Simulation summary

According to PBEsol ΔSCF on r2SCAN+rVV10 geometries, a C atom (in C4H8O; bonded to H, O and C, and to C of the surface) of reacted butanal (turned into C5H11O (with CH3 from the slab, on Si)) on a-SiO₂ with 2.1 OSiMe3/nm² and 2.1 OH/nm² (surface coverage 0.69 nm⁻²) (remark: its lab check passed, but had no case like this; one small patch, and a learned potential made the glass; the surface is metastable, as it has a lower form; other products may be lower) has a C 1s core-level binding energy (CLBE, from the surface's pre-adsorption vacuum level, aligned to one measured peak) of 291.19 eV.

According to PBEsol ΔSCF on r2SCAN+rVV10 geometries, a C atom (in C10H24N3W; bonded to 3 H and C; one of 6 alike) of the adsorbed product of the step O-H* + W(NtBu)2(NMe2)2 → O-W(NtBu)2(NMe2)* + HNMe2 on hydroxyl-covered (0001) face of alpha-Al₂O₃ bearing 15.3 bridged OH groups per square nanometre (surface coverage 0.73 nm⁻²) (remark: its lab check passed, but had no case like this; the product may have lower forms) has a C 1s core-level binding energy (CLBE, from the surface's pre-adsorption vacuum level, aligned to one measured peak) of 288.58 eV.

According to r2SCAN ΔSCF on r2SCAN+rVV10 geometries, a C atom (bonded to H, N and C; one of 2 alike) of intact adsorbed pyridine on F-terminated Si(111) (one F per top-layer Si atom) (surface coverage 0.87 nm⁻²) (remark: an idealized termination; less sure, as electrons probably drifted into a level that the hole pulls down) has a C 1s core-level binding energy (CLBE, from the surface's pre-adsorption vacuum level, aligned to one measured peak) of 292.45 eV.

At the r2SCAN ΔSCF on r2SCAN+rVV10 geometries level, a C atom (in C5O5W; bonded to O and W; C-O 1.14 Å, C-W 2.07 Å; one of 4 alike) of the adsorbed product of the step W(CO)6 → W(CO)5* + CO on hydroxylated m-HfO₂(-111) with terminal and bridging OH coverages of 2.3 and 2.3 nm⁻² (surface coverage 0.76 nm⁻²) (remark: its lab check passed, but had no case like this; the product may have lower forms) shows a C 1s core-level binding energy (CLBE, from the surface's pre-adsorption vacuum level, aligned to one measured peak) of 292.11 eV.

According to r2SCAN ΔSCF on r2SCAN+rVV10 geometries, a C atom (bonded to 3 H and C; one of 2 alike) of intact adsorbed ZnEt2 on (10-10) surface of β-Si₃N₄ with NH₂ and NH coverages of 4.5 and 4.5 nm⁻² (surface coverage 0.76 nm⁻²) (remark: its lab check passed, but had no case like this) has a C 1s core-level binding energy (CLBE, from the surface's pre-adsorption vacuum level, aligned to one measured peak) of 288.63 eV.

According to PBEsol ΔSCF on r2SCAN+rVV10 geometries, a C atom (bonded to 2 O, and to O of the surface) of intact adsorbed CO2 on (0001)-oriented wurtzite-phase ZnO, surface-hydroxylated to 5.6 bridging OH groups/nm² (surface coverage 0.92 nm⁻²) (remark: the slab has an unscreened polarization field; the slab's own field lowers the top's lines by roughly 0.2 eV against the substrate's; a bond of the surface opens; less sure, as electrons probably drifted into a level that the hole pulls down) has a C 1s core-level binding energy (CLBE, from the surface's pre-adsorption vacuum level, aligned to one measured peak) of 291.91 eV.

At the r2SCAN ΔSCF on r2SCAN+rVV10 geometries level, a C atom (in C4H10N; bonded to 2 H, N and C; one of 2 alike) of reacted Ta(NtBu)(NEt2)3 (split into C12H29N3Ta (on O and Zr) and C4H10N (on Zr)) on bare monoclinic ZrO2(-111) (coverage 0.56 per nm²) (remark: its lab check passed, but had no case like this; other products may be lower) shows a C 1s core-level binding energy (CLBE, from the surface's pre-adsorption vacuum level, aligned to one measured peak) of 290.16 eV.

According to r2SCAN ΔSCF on r2SCAN+rVV10 geometries, a C atom (in CO; bonded to O, and to 3 W of the surface) of the adsorbed product of the step Ni(CO)4 → Ni(CO)3* + CO* on clean W(110) (surface coverage 0.88 nm⁻²) (remark: its lab check passed, but had no case like this; the product may have lower forms) has a binding energy of the C 1s photoemission line (zero at the Fermi level, calibrated using one measured line) of 284.81 eV.